Calculated properties

Formula & Symmetry & Case & Theory & Theoretical band gap [eV] \\
\hline
(10$\bar{1}$0)-oriented Ca$_3$GaIn$_2$Mg$_3$ surface & #189 & 20.6-Å-thick slab & HSE06 & 0.00 \\
(001)-oriented Co$_4$Ni$_5$ surface & #139 & 5.2-Å-thick slab & HISS & 0.00 \\
(10$\bar{1}$0)-oriented Co$_4$MoNb surface & #164 & 8.1-Å-thick slab & HSE06 & 0.00 \\
AuIrSn$_4$ & - & (101)-oriented film, ~11 Å thick ({111} of the parent cubic lattice), outermost Sn replaced by Pb & r²SCAN & 0.00 \\
Na3Tl2Br5 & C2/m & (100) surface, 18.9 Å film & r²SCAN & 3.66 \\
NbPtS$_4$Se$_2$Ta & #8 & - & HSEsol & 0.00 \\
Ba$_4$CaTe$_5$ & - & (11$\bar{2}$0)-oriented film, ~10 Å thick ({110} of the parent cubic lattice), outermost Ba replaced by Sr & PBEsol & 1.56 \\
(110)-oriented Al$_2$GaP$_3$ surface & #36 & 7.6-Å-thick slab & optB86b-vdW & 1.91 \\
Li$_3$As (trilithium arsenide) & #194 & (0001) surface plane, 7.8-Å-thick slab & evGW0@r2SCAN & 2.67 \\
(001)-oriented Ga$_4$Mg$_2$Y surface & #15 & 8.7-Å-thick slab & r²SCAN & 0.00 \\
(100)-oriented GeLaRu surface & #129 & 8.6-Å-thick slab & HISS & 0.00 \\
Sc$_2$Si$_3$ & #43 & - & r²SCAN & 0.00 \\